substrate-free Hf0.5Zr0.5O2 film 8 cation layers thick, cut parallel to the (210) plane of the antipolar Pbca crystal, pristine surface, alternating planes of hafnium and zirconium, indexed using lattice parameters 10.0, 5.2 and 5.1 Å
functional: r²SCAN+rVV10
remark: not checked against measurements
surface stress f along the 5.06 Å cell axis (f > 0 for tension): -2.78 N/m
surface stress ⊥ 5.06 Å cell edge (+ tensile, − compressive): 0.69 N/m
surface shear stress magnitude along the 5.06 Å cell vector: 0.00 N/m

Y-Nb co-doped m-HfO2 (P21/c), 3.12 cat% Y and 3.12 cat% Nb, zero stress, one Hf30YNbO64 special quasirandom structure (SQS)
functional: r²SCAN+rVV10
effective CN of Y: 6.8
mean Y bond length: 2.246 Å
effective CN of Hf: 6.7
mean Hf bond length: 2.126 Å
effective CN of Nb: 6.4
mean Nb bond length: 2.043 Å

adsorbate-free Ru(0001), surface Ru atom (bonded to H and 9 Ru; level with the adsorbate-free surface's top heavy atom; one of 2 alike) beside reacted HexSH (split into C6H13S (on Ru) and H (on Ru)), adsorbate coverage of 0.99 per nm²
functional: r²SCAN on r²SCAN+rVV10 geometries
remark: other products may be lower
initial-state Bader charge of Ru (no core hole): 0.02 e
final-state Bader charge of Ru, including the core-hole charge: -0.26 e

gas-phase electron-impact dissociative ionization P(OH) + e⁻ → P⁺ + OH + 2e⁻
functional: CCSD(T)//ωB97X-D3(BJ)
remark: not checked against measurements
reaction threshold energy from thermochemistry at 0 K: 14.12 eV

gaseous MoOI2⁺, cation of: diiodooxomolybdenum
functional: ωB97M-V//ωB97X-D3(BJ)
spin multiplicity of the lowest electronic state: 2

the reaction dmap* → CH3N(CH3)CHCH(CH3)O* + H* on Si-terminated NiSi2(111), dmap: 1-dimethylamino-2-propoxide
functional: optB88-vdW//rev-vdW-DF2
remark: not checked against measurements
ΔrE for separately adsorbed species: 0.56 eV

interstitial H near the interface of Al2O3 on As-terminated In0.5Ga0.5As(001), 0.3 Å into the amorphous Al2O3 from interface 2, the lower As-terminated (001) face of In0.5Ga0.5As against Al2O3, bonded to 1 O at charge +1, bonded to 2 Al at charge -1
functional: hybrid DFT (HSE06)
remark: one site in one model; one charge is only metastable; includes a wider rearrangement of the stack; the H stays a proton, with its electrons on the stack's own atoms; this method missed its lab check
energy of the +1/0 transition level relative to the valence-band edge of In0.5Ga0.5As: 0.83 eV
E_CBM(In0.5Ga0.5As) − ε(+1/0): -0.32 eV
thermodynamic transition level ε(+1/0) relative to the valence band maximum of amorphous Al2O3: 4.43 eV
EC − Et (+1/0, a-Al2O3): 1.01 eV

diamond cubic Si [#227], complex of arsenic on a lattice site and germanium on a lattice site, net charge +1 e
functional: DFT (r2SCAN)
remark: such values missed their lab check; one k-point can split like atoms by about 0.3 eV; the frozen core may make Si's shifts 10 to 20% too large
Si 2p core-electron binding energy shift ΔCEBE referenced to defect-free bulk (initial-state model, mean of 3 atoms at a distance of 3.0 Å from the defect centre): 0.38 eV
Si 2p core-electron binding energy shift ΔCEBE referenced to defect-free bulk (initial-state model, mean of 3 atoms at a distance of 3.1 Å from the defect centre): 0.80 eV
Si 2p core-electron binding energy shift ΔCEBE referenced to defect-free bulk (initial-state model, mean of 2 atoms at a distance of 4.0 Å from the defect centre): 0.32 eV
Si 2p core-electron binding energy shift ΔCEBE referenced to defect-free bulk (initial-state model, mean of 3 atoms at a distance of 4.8 Å from the defect centre): 0.23 eV
Si 2p core-electron binding energy shift ΔCEBE referenced to defect-free bulk (initial-state model, mean of 3 atoms at a distance of 4.9 Å from the defect centre): 0.30 eV